r²SCAN gives ScTi2Ni4Pd5 [P4/mmm] a theoretical band gap of 0.0 eV.